Q: What does HSE06 give for a defect pair of H in an interstitial position and a native O interstitial (H_{i}–O_{i}) in quartz (silicon dioxide) (P3_221, #154) (charge 0, spin 1/2, about C1 symmetry, nucleus: O with 2 Si at 1.64 to 1.68 Å, 2.08 Å from the atom with the most spin)?
A: The oxygen-17 hyperfine interaction tensor eigenvalue closest to zero is 14.2 MHz, the ¹⁷O HFC principal value Aii (second largest in magnitude) is 14.7 MHz, the ¹⁷O A-tensor eigenvalue of largest magnitude is -119 MHz and the core contribution to the ¹⁷O Fermi contact term is 37.5 MHz.

Task: estimate the HSE06 result for Mn substituting for In (Mn_{In}) in bixbyite indium(III) oxide (charge +1, spin 3/2, on the In site with 6 O at a mean 2.18 Å, about S6 symmetry, nucleus: O with 1 Mn at 1.96 Å and 3 In at 2.21 to 2.28 Å, 1.96 Å from the atom with the most spin, mean of 6 alike).
Answer: oxygen-17 hyperfine interaction tensor eigenvalue closest to zero -3.13 MHz, ¹⁷O HFC principal value Aii (second largest in magnitude) -3.73 MHz, ¹⁷O A-tensor eigenvalue of largest magnitude 7.44 MHz and core contribution to the ¹⁷O Fermi contact term -2.11 MHz

Task: estimate the HSE06 result for Zn substituting for Al (Zn_{Al}) in alpha-aluminum oxide (charge +1, spin 1, about C3 symmetry, nucleus: O with 3 Al at 1.85 to 1.96 Å and 1 Zn at 1.93 Å, 2.71 Å from the atom with the most spin, mean of 3 alike).
Answer: oxygen-17 hyperfine interaction tensor eigenvalue closest to zero 3.67 MHz, ¹⁷O HFC principal value Aii (second largest in magnitude) 3.85 MHz, ¹⁷O A-tensor eigenvalue of largest magnitude -36.3 MHz and core contribution to the ¹⁷O Fermi contact term 11.0 MHz

Q: What does HSE06 give for a vacancy of Ga in InGaZnO4 (P2/m) (Ga and Zn ordered in rows, charge 0, spin 1/2, about C1 symmetry, nucleus: O with 1 Zn at 1.99 Å and 3 In at 2.15 to 2.18 Å, 2.8 Å from the atom with the most spin) (remark: the state is in doubt)?
A: The oxygen-17 hyperfine interaction tensor eigenvalue closest to zero is -4.12 MHz, the ¹⁷O HFC principal value Aii (second largest in magnitude) is 6.62 MHz, the ¹⁷O A-tensor eigenvalue of largest magnitude is 7.41 MHz and the core contribution to the ¹⁷O Fermi contact term is 2.69 MHz.